Nb5Ga2Sb (I4/mcm), neutral Nb-on-Sb antisite, 32-atom cell; r2SCAN; mean radial displacement of the defect's first coordination shell (positive outward) -0.038 Å; max. displacement of host atoms 0.059 Å
Cu3Au-type PtCu₃, Sc atom occupying a Pt lattice site (Sc_Pt), 1-in-8 replacement; r2SCAN+SOC (remark: doubtful: it includes the strain energy of another functional's geometry); substitution energy E_sub 0.0 eV
(112̄0)-oriented GaAl₃PSb₃ surface (R3m, rhombohedral), 8.5 Å thick; r2SCAN; surface energy 0.6 J/m2
MgZr₃Ti₂ (P4/mmm, tetragonal), neutral antisite Zr on the Mg sublattice (Zr_Mg), 24 atoms/cell; HISS; electronic density of states near the Fermi level (within about 0.4 eV) 0.832 states/eV per atom
Ag₂HgSnSe₂Te₂ (Fmm2, orthorhombic), Bi atom occupying a Hg lattice site (Bi_Hg), 1-in-4 replacement; rev-vdW-DF2; electronic density of states near the Fermi level (within about 0.4 eV) 0.164 states/eV per atom
In₂AsSb (Pmc2₁, orthorhombic); r2SCAN; a-axis length 4.467 Å; b lattice parameter 7.741 Å; unit-cell parameter c 7.353 Å; crystallographic density D_x 5.569 g cm⁻³; mean nearest-neighbour distance 2.698 Å; shortest interatomic distance 2.650 Å
RhPt2Bi4, (001) film, about 12 Å thick (on the ordered crystal's own axes), with Sn for the outermost Bi; HISS+SOC; workfunction 4.5 eV
In₂Al₅Sb₇ (I4̄m2, tetragonal), neutral antisite Sb on the In sublattice (Sb_In), 28 atoms/cell; r2SCAN; mean radial displacement of the defect's first coordination shell (positive outward) 0.148 Å; max. displacement of host atoms 0.155 Å
(110)-oriented TaNbVW surface (F4̄3m, cubic), 6.7 Å thick; r2SCAN; surface energy 2.7 J/m2
La6NiSn2 (Fm-3m), (111) surface, 17.6 Å film; r2SCAN; workfunction 2.7 eV
InAl7As7Sb (Cm), neutral As vacancy (site 7 of 7), 48-atom cell, from the pure elements; HSE06 (remark: doubtful: it includes the strain energy of another functional's geometry); formation energy 4.7 eV
ZrNiSi₂ (Cmcm, orthorhombic), Al atom occupying a Ni lattice site (Al_Ni), 1-in-8 replacement; SOGGA; electronic density of states near the Fermi level (within about 0.4 eV) 0.342 states/eV per atom